DFT results

crystal	space group	system	functional	remark	result	measured
HfGe$_{2}$SiO$_{8}$	Pmmm	-	PBEsol	-	effective mass of electrons 0.34 m₀	-
Sr2HfTiO6	Amm2	-	BLYP+U	doubtful	direction-averaged hole mass m$_{h}$ (harmonic mean) 1.434 m₀	-
GaY$_{2}$BN$_{4}$	Cm	-	PBE	-	ΔH$_{f}$ -0.85 eV/atom	-
SnGe	F-43m	-	GFN1-xTB (tight binding)	-	volume per atom 28.3 Å³ per atom	-
TaW$_{5}$Mo$_{2}$	Pm	-2% equibiaxial strain in (010)	PBEsol	-	maximum first-shell W–neighbour separation r$_{max}$ 2.765 Å; (010) out-of-plane strain 1.843 %	-
Ga$_{3}$AsSb$_{2}$	Cc	ordered variant in P1	PBEsol	-	volumetric mass density 5.494 g/cc; avg. NN distance r$_{NN}$ 2.528 Å; lattice parameter a 7.308 Å; cell length b 12.67 Å; c-axis length 7.302 Å; conventional unit-cell parameter β 109.3 deg	-
2H-WSe$_{2}$	-	-	LDA	-	bulk modulus 64 GPa	bulk modulus 72 GPa
PtCuSn$_{2}$	P-3m1	-	PBE	-	softest optical mode frequency at q = 0 (negative if unstable) 91.53 1/cm	-
ordered W$_{0.5}$Mo$_{0.5}$Se$_{2}$	P-6m2	+4.5% equibiaxial strain in (0001)	PBE+D3(BJ)	without LO-TO splitting	ω$_{max}$(Γ) 334 1/cm	-
YSc$_{3}$GaN$_{5}$	R3m	-	PET-OMat-S (machine-learned potential)	-	ΔH$_{f}$ -1.49 eV/atom	-
Fe$_{4}$Co$_{5}$Ni	P4/mmm	+3% axial strain in the [100] direction	r²SCAN	-	density of states within about 0.2 eV of the Fermi energy 0.510 states/eV per atom; spin polarization around the Fermi energy -45.08 %; largest local spin magnetic moment μ$_{spin}$ 3.003 μ_B; energy relative to the unstrained structure 5.389 meV/atom; uniaxial normal stress (compression negative) 4.822 GPa	-
La$_{2}$Ru$_{3}$Fe$_{3}$Si$_{4}$	P2/m	-1.5% axial strain along [010] at fixed cross-section	PBEsol	doubtful	energy relative to the unstrained structure 3.193 meV/atom	-